Simulation summary

Crystal  Symmetry  Functional  Real part of the dielectric function at 633 nm  Imaginary part of the dielectric function at 633 nm
BaPtZn  Pnma, No. 62  r²SCAN  -6.0  15